Within PBEsol, CaTiO3 (R-3) (on the lattice of CaZrO3) is found to have a static ε$_r$ of 29.5. As measured, unstrained CaTiO3 (perovskite, Pnma) has a static permittivity of 160 (ceramic, 298 K).
cubic LiHfIrSn (F$\bar{4}$3m) was studied in LDA, where its static ε$_r$ equals 25.7.
tetragonal Cs$_2$TeCl$_4$I$_2$ (I4/mmm) (P = 4.5 GPa) was studied in PBEsol, where its static ε$_r$ equals 9.8.
Within LDA, rock-salt SrO (Fm-3m) is found to have a static ε$_r$ of 18.2. As measured, it has a static permittivity of 13.1 (rocksalt).
orthorhombic SrPtO$_3$ (Cmcm) was studied in PBEsol (remark: doubtful), where its static ε$_r$ equals 12.7.
trigonal Ba$_2$ZnF$_6$ (P$\bar{3}$m1) was studied in r2SCAN+D4, where its static ε$_r$ equals 12.8.
Pb3O4 (Pbam) (-1.5% biaxial strain in the (100) plane) was studied in r2SCAN, where its static ε$_r$ equals 21.9. Experiment gives unstrained Pb3O4 (P42/mbc) a static permittivity of 17.8 (at 400 MHz).
Within PBEsol, tetragonal Rb$_2$CaMgAs$_2$ (P$\bar{4}$m2) (remark: doubtful) is found to have a static ε$_r$ of 12.1.
orthorhombic ordered Ga$_{0.2}$Al$_{0.8}$N (Immm) was studied in PBEsol, where its static ε$_r$ equals 22.1.
Within PBEsol, LuIn2GaO6 (P-6m2) is found to have a static ε$_r$ of 28.3.
BAl2N3 (Cc) (+2% biaxial strain in the (100) plane) was studied in r2SCAN, where its static ε$_r$ equals 9.9.
Within r2SCAN, tetragonal Cs$_2$HfCl$_4$Br$_2$ (I4/mmm) is found to have a static ε$_r$ of 6.1.
Within r2SCAN, cubic Na$_4$BaSr$_3$As$_4$ (P$\bar{4}$3m) is found to have a static ε$_r$ of 9.7.
tetragonal BeCdSe$_2$ (P$\bar{4}$m2) (cell parameters taken from BeZnSe$_2$) was studied in PBEsol, where its static ε$_r$ equals 9.2.
Within PBEsol, MgV2O6 (C2/m) is found to have a static ε$_r$ of 11.7.
Within PBEsol, tetragonal CsKRb$_2$Li$_4$Te$_4$ (I4mm) ((001) biaxial strain, ε = -0.75%) is found to have a static ε$_r$ of 8.6.
Within r2SCAN, orthorhombic Ga$_2$O$_3$ (Pnma) is found to have a static ε$_r$ of 8.1. As measured, Ga2O3 (C2/m) has a static permittivity of 9.8.
triclinic Y$_2$Se$_2$S (P$\bar{1}$) was studied in r2SCAN, where its static ε$_r$ equals 15.4.
orthorhombic SrMg$_2$Zr$_2$O$_7$ (Imm2) (cell parameters taken from SrMg$_2$Ti$_2$O$_7$) was studied in PBEsol, where its static ε$_r$ equals 41.0.
hexagonal RbC (P$\bar{6}$2m) (cell parameters taken from CsC) was studied in r2SCAN, where its static ε$_r$ equals 18.1.
Within r2SCAN, monoclinic MgZn$_5$S$_2$Se$_4$ (Cm) (under uniaxial strain of -1.5% in the [001] direction, other dimensions fixed) is found to have a static ε$_r$ of 8.5.
Within r2SCAN, ZrGeO4 (I41/a) (+1.5% biaxial strain in the (001) plane) is found to have a static ε$_r$ of 17.8.
Within r2SCAN, monoclinic ZnCd$_2$C$_3$N$_6$ (C2/m) ((010) biaxial strain, ε = +1%) is found to have a static ε$_r$ of 14.6.
rhombohedral K$_4$ZnSb$_2$ (R$\bar{3}$m) was studied in r2SCAN+D3(BJ), where its static ε$_r$ equals 7.5.